First-principles data

Task: estimate the r2SCAN result for an O atom (bonded to 2 In and 2 Zn at 1.98 to 2.24 Å) in melt-quenched amorphous InGaZnO4 (quench rate 3 K/ps) (undefected host, quenched structure no. 2) (remark: such values missed their lab check; a learned potential made the glass).
Answer: ¹⁷O quadrupolar coupling constant C_Q -2.24 MHz and electric field gradient asymmetry parameter 0.76

Q: What does PBEsol on rescaled r2SCAN geometries give for a pair of hydrogen interstitials in Ru (#194) (96-site cell, pair separation 4.70 Å, no common host neighbours, 6 Ru neighbours per H) (remark: not checked against measurements)?
A: The binding energy of the complex (positive if association is favoured) is -0.005 eV.

Q: What does r2SCAN+rVV10 give for the reaction [O]* + Ru(tmm)(CO)3 → [O]Ru(tmm)(CO)2* + CO (Ru(tmm)(CO)3 = tricarbonyl(trimethylenemethane)ruthenium) at a full inhibitor layer of acetic acid (bound by AcOH → C2H3O* + O* + ½ H2; 3.9 per nm²) on clean (110) facet of Mo (cell footprint 1.54 nm²) (remark: not checked against measurements; the separated products may be too high)?
A: The ΔE_rxn (separated reactants → separated products) is 0.91 eV.

Task: estimate the transition-state theory on rev-vdW-DF2 result for a single Zn adatom on bare α-quartz SiO2(0001), closed by siloxane bridges (remark: the same calculation in r2SCAN+rVV10 missed its lab check on barriers; the prefactor is assumed, and may be tenfold off; only a scale, as the barrier is under 3 kT).
Answer: site-to-site jump frequency per path along the easiest direction at 25 °C 3.5e+12 s⁻¹, site-to-site jump frequency per path along the easiest direction at 100 °C 4.9e+12 s⁻¹, site-to-site jump frequency per path along the easiest direction at 250 °C 7.8e+12 s⁻¹ and site-to-site jump frequency per path along the easiest direction at 400 °C 1.1e+13 s⁻¹

Q: What does HSE06 give for substitutional Mo on one Te site with an adjacent Te vacancy on the opposite side of free-standing monolayer 2H-MoTe2 (remark: not checked against measurements)?
A: The complex binding energy for neutral pair from neutral constituents (positive means attraction) is 0.72 eV.

Task: estimate the DD-r2SCAN result for Ru on Al's site in α-Al2O3 (R-3c) (in its lowest form at each charge) (remark: the supercell may bias an open shell's anisotropy; not checked against measurements).
Answer: lowest eigenvalue of the elastic dipole tensor in charge state 0 (positive for lattice expansion) 10.6 eV, middle principal value of the elastic dipole tensor Pij at q = 0 (positive = expands the crystal) 11.4 eV and largest principal value of the elastic dipole tensor in charge state 0 (positive for lattice expansion) 11.4 eV

Q: What does r2SCAN give for Pt migration along the Σ5 (310)[001] symmetric tilt grain boundary in fcc Cu (remark: this method missed its lab check)?
A: The E_segr vs the solute in its ground-state site in bulk Cu (<0 = bound) is -0.37 eV.

Q: What does PBEsol give for B20 PtAl (P213) (remark: not checked against measurements)?
A: The total Fermi surface area, summed over both spins is 8.28 Å⁻², the Fermi velocity averaged over the Fermi surface is 5.94 ×10⁵ m/s and the density of states at the Fermi level is 0.149 states/(eV atom).

Q: What does scalar-relativistic r2SCAN give for a two-atom system of uncharged Mg and Co in free space (lowest-lying state found, taken as positive with the positive pole at Co)?
A: The dipole moment with the atoms 0.15 Å apart is -2.87 D, the dipole moment with the atoms 0.2 Å apart is -2.89 D, the dipole moment with the atoms 0.25 Å apart is -2.87 D, the dipole moment with the atoms 0.3 Å apart is 1.50 D, the dipole moment with the atoms 0.35 Å apart is 1.44 D and the dipole moment with the atoms 0.4 Å apart is 1.30 D.

Q: What does r2SCAN+rVV10 give for P21/c-phase HfO2 with 6.25% of cation sites Gd, 3.12% of cation sites Si and 1.56% of O sites vacant to compensate charge (zero stress, one Hf29Gd2SiO63 special quasirandom structure (SQS)) (remark: not checked against measurements)?
A: The mean optical dielectric constant is 4.47.

Task: estimate the transition-state theory on r2SCAN+rVV10 result for HfCl4 adsorbed on a full inhibitor layer of butyltrihydroxysilane (bound by Si(nBu)(OH)3 + NH2* → SiC4H11O3* + NH3; 3.4 per nm²), less one molecule per cell, on a-Si3N4 surface bearing 4.3 NH2 groups and 4.3 NH groups per nm² (cell footprint 1.16 nm²) (remark: not checked against measurements; one patch of a glass that a learned potential made; the reference layer relaxed to a lower form; the slab has a lower form; with estimated vibrations).
Answer: Arrhenius activation energy for molecular desorption (250 °C) 1.75 eV, log10(ν_des / s⁻¹) for desorption of the intact molecule at 250 °C 18.8, base-10 logarithm of the rate constant for desorption of the intact molecule in s⁻¹ at 150 °C -2.0, base-10 logarithm of the rate constant for desorption of the intact molecule in s⁻¹ at 250 °C 2.0 and base-10 logarithm of the rate constant for desorption of the intact molecule in s⁻¹ at 350 °C 4.7

Task: estimate the r2SCAN with HSE06 band edges result for a scandium-on-zinc substitution in zincite (ZnO) (Δμi = 0 for all elements, relative to the elemental phases) (remark: not checked against measurements).
Answer: formation energy with the Fermi level at midgap -5.35 eV and equilibrium charge state for a mid-gap Fermi level 1 e